Sc₂Ag (space group Cmcm); r²SCAN; Sc 3d contribution to N(E_F) in states per eV per Sc atom 1.41; Ag 4d contribution to N(E_F) in states per eV per Ag atom 0.10
Ag5Au2Zn4 (space group C2/m); r²SCAN; shortest Au–Zn bond length 2.67 angstrom; smallest zinc–zinc separation d_min 2.70 angstrom; shortest Ag–Zn bond length 2.72 angstrom
HgZnS₂ (space group Cm); r²SCAN; second-order elastic constant C11 112 GPa; second-order elastic constant C12 40.3 GPa; second-order elastic constant C13 51.2 GPa; second-order elastic constant C22 101 GPa; second-order elastic constant C23 55.2 GPa; second-order elastic constant C33 102 GPa
LaIrPdSn₂ (space group P2₁/m); r²SCAN; average partial charge on lanthanum by Bader partitioning 1.63 e; average partial charge on iridium by Bader partitioning -1.54 e; average partial charge on palladium by Bader partitioning -0.79 e; average partial charge on tin by Bader partitioning 0.35 e